Computed values

Compound, Space group, Case, Functional, Ionisation energy [eV]
trigonal ordered ZnS0.5Te0.5, P3m1, "(11-20) slab, 6.1 Å thick film", DFT (PBE), 5.58
wurtzite InN, -, "(11-20) slab, 7.2 Å thick film", DFT (PBE), 5.35